According to the study of a defect in DD-RSH-CAM (with r²SCAN's lattice and size correction), interstitial H in 6H-SiC has a defect acceptor level above the VBM (DD-RSH-CAM) of 1.98 eV, a DD-RSH-CAM depth of the defect's deepest level from the nearer band edge of 1.17 eV, an interstitial H donor level below the CBM (DD-RSH-CAM) of 1.17 eV and an E_f(H_i⁺) at the VBM (DD-RSH-CAM, relative to H2 gas) of 1.11 eV.

According to the study of a defect in DD-RSH-CAM (with r²SCAN+rVV10's lattice and size correction), Ag on the Hg site in monoclinic Ag2HgGeTeS3 (Cm, monoclinic) has a defect acceptor level above the VBM (DD-RSH-CAM) of 0.15 eV and a DD-RSH-CAM depth of the defect's deepest level from the nearer band edge of 0.15 eV.

At the the study of a defect in DD-RSH-CAM (with r²SCAN's lattice and size correction) level, interstitial H in monoclinic ordered BeGeAs0.5P1.5 (C2, monoclinic) shows a defect acceptor level above the VBM (DD-RSH-CAM) of 1.22 eV, a DD-RSH-CAM depth of the defect's deepest level from the nearer band edge of 0.33 eV, an interstitial H donor level below the CBM (DD-RSH-CAM) of 0.33 eV and an E_f(H_i⁺) at the VBM (DD-RSH-CAM, relative to H2 gas) of 1.05 eV.

At the the study of a defect in DD-RSH-CAM (with r²SCAN+rVV10's lattice and size correction) level, interstitial H in rhombohedral PbGe(BO3)2 (R-3, rhombohedral) shows a defect acceptor level above the VBM (DD-RSH-CAM) of 4.17 eV, a DD-RSH-CAM depth of the defect's deepest level from the nearer band edge of 2.73 eV, an interstitial H donor level below the CBM (DD-RSH-CAM) of 2.73 eV and an E_f(H_i⁺) at the VBM (DD-RSH-CAM, relative to H2 gas) of -2.32 eV.

At the the study of a defect in DD-RSH-CAM (with r²SCAN+rVV10's lattice and size correction) level, interstitial H in β-GeSe2 (P2_1/c, monoclinic) shows a defect acceptor level above the VBM (DD-RSH-CAM) of 2.10 eV, a DD-RSH-CAM depth of the defect's deepest level from the nearer band edge of 1.15 eV, an interstitial H donor level below the CBM (DD-RSH-CAM) of 1.15 eV and an E_f(H_i⁺) at the VBM (DD-RSH-CAM, relative to H2 gas) of -0.19 eV.

At the a hydrogen-like model (on r²SCAN+rVV10's band mass) level, a missing Sn atom in β-SnS (remark: a hydrogen-like estimate) shows a defect acceptor level above the VBM (DD-RSH-CAM) of 0.00 eV and a DD-RSH-CAM depth of the defect's deepest level from the nearer band edge of 0.00 eV.

At the the study of a defect in DD-RSH-CAM (with r²SCAN+rVV10's lattice and size correction) level, a missing Se atom in ε-InSe (P-6m2, hexagonal) shows a defect acceptor level above the VBM (DD-RSH-CAM) of 1.36 eV and an absolute offset of the deepest selenium vacancy level from the nearest band edge with the DD-RSH-CAM hybrid functional of 0.11 eV.

According to the study of a defect in DD-RSH-CAM (on r²SCAN+rVV10's structures), interstitial H in triclinic As16S17 (P1, triclinic) has a defect acceptor level above the VBM (DD-RSH-CAM) of 1.61 eV, a DD-RSH-CAM depth of the defect's deepest level from the nearer band edge of 1.41 eV and an interstitial H donor level below the CBM (DD-RSH-CAM) of 1.41 eV.

At the the study of a defect in DD-RSH-CAM (with r²SCAN's lattice and size correction) level, Na at the Ga position in zinc blende GaAs shows a defect acceptor level above the VBM (DD-RSH-CAM) of 0.53 eV and a DD-RSH-CAM depth of the defect's deepest level from the nearer band edge of 0.75 eV.

According to the study of a defect in DD-RSH-CAM (in r²SCAN+rVV10's lattice), Cu at the Al position in CuAu-ordered In0.5Al0.5As has a defect acceptor level above the VBM (DD-RSH-CAM) of 0.14 eV and a DD-RSH-CAM depth of the defect's deepest level from the nearer band edge of 0.48 eV.

According to the study of a defect in DD-RSH-CAM (with r²SCAN's lattice and size correction), a missing O atom in tetragonal AcNbO4 (I4_1/a, tetragonal) has a defect acceptor level above the VBM (DD-RSH-CAM) of 6.15 eV, a DD-RSH-CAM depth of the defect's deepest level from the nearer band edge of 3.80 eV and an anion-vacancy donor transition level below EC calculated with DD-RSH-CAM of 2.84 eV.

According to the study of a defect in DD-RSH-CAM (in r²SCAN+rVV10's lattice), As at the Te position in cubic ordered ZnTe0.75Se0.25 (P-43m, cubic) has a defect acceptor level above the VBM (DD-RSH-CAM) of 0.35 eV and a DD-RSH-CAM depth of the defect's deepest level from the nearer band edge of 0.35 eV.

According to the study of a defect in DD-RSH-CAM (on r²SCAN+rVV10's structures), interstitial H in tetragonal ordered AlSb0.5As0.5 (P-4m2, tetragonal) has a defect acceptor level above the VBM (DD-RSH-CAM) of 0.85 eV, a DD-RSH-CAM depth of the defect's deepest level from the nearer band edge of 0.56 eV and an interstitial H donor level below the CBM (DD-RSH-CAM) of 0.56 eV.

At the the study of a defect in DD-RSH-CAM (with r²SCAN+rVV10's lattice and size correction) level, interstitial H in orthorhombic Cd2ZnSe3 (Imm2, orthorhombic) shows a defect acceptor level above the VBM (DD-RSH-CAM) of 1.98 eV, a DD-RSH-CAM depth of the defect's deepest level from the nearer band edge of 0.26 eV, an interstitial H donor level below the CBM (DD-RSH-CAM) of 0.26 eV and an E_f(H_i⁺) at the VBM (DD-RSH-CAM, relative to H2 gas) of 0.37 eV.

At the the study of a defect in DD-RSH-CAM (with r²SCAN's lattice and size correction) level, interstitial H in hexagonal GaN shows a defect acceptor level above the VBM (DD-RSH-CAM) of 3.27 eV, a DD-RSH-CAM depth of the defect's deepest level from the nearer band edge of 0.36 eV, an interstitial H donor level below the CBM (DD-RSH-CAM) of 0.36 eV and an E_f(H_i⁺) at the VBM (DD-RSH-CAM, relative to H2 gas) of -0.30 eV.

According to the study of a defect in DD-RSH-CAM (with r²SCAN+rVV10's lattice and size correction), F on Se's site in Bi3O2Se3 (I4/mmm) has a defect acceptor level above the VBM (DD-RSH-CAM) of 0.10 eV and a DD-RSH-CAM depth of the defect's deepest level from the nearer band edge of 0.10 eV.

According to the study of a defect in DD-RSH-CAM (on r²SCAN's structures), interstitial O in triclinic ordered Ga0.5Al1.5O3 (P-1, triclinic) has a defect acceptor level above the VBM (DD-RSH-CAM) of 4.20 eV and a DD-RSH-CAM depth of the defect's deepest level from the nearer band edge of 3.54 eV.

According to the study of a defect in DD-RSH-CAM (on r²SCAN+rVV10's structures), interstitial H in orthorhombic K2SiAs2 (Ibam, orthorhombic) has a defect acceptor level above the VBM (DD-RSH-CAM) of 1.34 eV, a DD-RSH-CAM depth of the defect's deepest level from the nearer band edge of 0.78 eV and an interstitial H donor level below the CBM (DD-RSH-CAM) of 0.78 eV.

At the the study of a defect in DD-RSH-CAM (with r²SCAN's lattice and size correction) level, Cu at the Cd position in tetragonal ordered Mg0.5Cd0.5SiP2 (I-4, tetragonal) shows a defect acceptor level above the VBM (DD-RSH-CAM) of 1.10 eV and a DD-RSH-CAM depth of the defect's deepest level from the nearer band edge of 1.10 eV.